Simulation summary

At the r²SCAN-D4/SMD//B3LYP-D4 level, the aqueous cleavage of the Si-Si bond of SiF3-SiH2PH2 (a cluster model of phosphorus-doped silicon) by HF (3 further explicit waters, etchant at 1 mol/L, an alternative to the lowest path found, associative path) (remark: this method missed its lab check) shows a free energy of activation ΔG_act (25 °C, max. rise from reactants or any prior minimum) of 96.9 kJ/mol.